- (113)-oriented BaFe4Mn2O11 surface in Cc: r²SCAN+U (remark: may be polar) surface formation energy 1.4 J m⁻²
- (001)-oriented orthorhombic CaO3Ti surface in Pnma: r2SCAN surface formation energy 1.1 J m⁻²
- (02-21)-oriented B2Fe7Sc3 surface in R-3m: r2SCAN surface formation energy 2.3 J m⁻²
- Sc2GeTe4 in C2/m, (100) surface: r2SCAN surface formation energy 0.1 J m⁻²
- (010)-oriented AuY3 surface in Pnma: r2SCAN surface formation energy 1.1 J m⁻²
- (100)-oriented α-Pt12Si5 surface: r2SCAN surface formation energy 1.3 J m⁻²
- (211)-oriented CoCs2F5 surface in P4/mmm: r2SCAN surface formation energy 0.3 J m⁻²
- (10-1)-oriented S3Zr2 surface in C2/m: r2SCAN surface formation energy 0.6 J m⁻²